First-principles data

At the PBEsol, quasi-harmonic to first order level, Al4ZrN5 (R3m) shows a mean linear thermal expansion at 300 K by PBEsol of 4.9 10⁻⁶/K, a mean linear thermal expansion from 300 to 1000 K by PBEsol of 6.6 10⁻⁶/K, a mean Grüneisen parameter at 300 K by PBEsol of 1.19 and a thermal pressure coefficient at 300 K by PBEsol of 2.93 MPa/K.
In the lab, GaP (F-43m) shows a linear thermal expansion coefficient of 5.3 10⁻⁶/K (cubic) and a Grüneisen parameter of 0.76 (high-temperature value, thermal expansion). According to PBEsol, quasi-harmonic to first order, zinc-blende GaP (F-43m) has a mean linear thermal expansion at 300 K by PBEsol of 5.1 10⁻⁶/K, a mean linear thermal expansion from 300 to 1000 K by PBEsol of 5.9 10⁻⁶/K and a mean Grüneisen parameter at 300 K by PBEsol of 0.71.
According to PBEsol, quasi-harmonic to first order, NaTmTl$_4$Pb$_2$ (I4/mmm, tetragonal) has a mean linear thermal expansion at 300 K by PBEsol of 25.4 10⁻⁶/K and a mean Grüneisen parameter at 300 K by PBEsol of 2.13.
According to PBEsol, quasi-harmonic to first order, ZrTcSi (P$\bar{6}$2m, hexagonal) has a mean linear thermal expansion at 300 K by PBEsol of 6.2 10⁻⁶/K, a mean linear thermal expansion from 300 to 1000 K by PBEsol of 6.8 10⁻⁶/K and a mean Grüneisen parameter at 300 K by PBEsol of 1.62.